{"formula": "InAs0.6875Sb0.3125/Al0.8125Ga0.1875Sb on InAs0.6875Sb0.3125(001)", "xc": "HSE06+SOC", "valence band offset Ev(first layer) − Ev(second layer) [eV]": 0.006, "theoretical bandgap of the first layer [eV]": 0.073}
{"formula": "Al0.125Ga0.875N/In0.3125Al0.5625Ga0.125N on ZnO(0001)", "xc": "HSE06+SOC", "remark": "this method failed a lab check: barrier for holes", "valence band offset Ev(first layer) − Ev(second layer) [eV]": 0.081}
{"formula": "GaN/In0.375Al0.625N on ZnO(10−10)", "xc": "HSE06+SOC", "remark": "this method failed a lab check: barrier for holes", "valence band offset Ev(first layer) − Ev(second layer) [eV]": 0.233}
{"formula": "Si0.90625Sn0.09375/Si0.75Ge0.25 on Si(001)", "xc": "HSE06+SOC", "remark": "the electron barrier from the first layer into the second missed its lab check", "valence band offset Ev(first layer) − Ev(second layer) [eV]": 0.071}